crystal & symmetry & system & method & remark & result \\
\hline
Pt1 Se2 Ta1 Te2 & P-3m1 & As-on-Se substitution, sublattice concentration 1/8 & optB88-vdW & - & DOS near EF (about ±0.4 eV) 0.418 states/eV per atom \\
Ir5 Ti6 & Cmmm & neutral native Ir interstitial, 33-atom simulation cell & HLE17 & - & DOS near EF (about ±0.4 eV) 1.088 states/eV per atom \\
Fe4 Hf1 Mo1 & F-43m & - & LDA & - & DOS near EF (about ±0.4 eV) 1.545 states/eV per atom; spin polarization around the Fermi energy -0.69 %; maximum spin magnetic moment on a single atom 0.654 μ_B \\
CaLa2Zn3 & P4/mmm & Li substituting for Zn (next to 4 Ca and 4 La), 1 in 12 & PBEsol & - & DOS near EF (about ±0.4 eV) 0.834 states/eV per atom \\
Al2 Mn1 & Cmcm & Zn-on-Al substitution (next to 6 Al and 6 Mn), sublattice concentration 1/24 & r2SCAN & not the ground state & DOS near EF (about ±0.4 eV) 0.439 states/eV per atom; spin polarization around the Fermi energy -31.33 %; net spin magnetic moment per cell 29.11 μ_B; maximum spin magnetic moment on a single atom 2.832 μ_B \\
B1 C3 V6 & C2/m & - & HSE06 & - & DOS near EF (about ±0.4 eV) 0.326 states/eV per atom \\
monoclinic BaBiO3 & C2/m & - & PBEsol & - & DOS near EF (about ±0.4 eV) 0.078 states/eV per atom \\
Ba1 Ca1 La1 N2 & P2/m & - & r2SCAN+D3(BJ) & - & DOS near EF (about ±0.4 eV) 0.254 states/eV per atom; ΔH_mix relative to Ca2LaN2 (R-3m) and Ba2LaN2 (R-3m) 10.71 meV/atom \\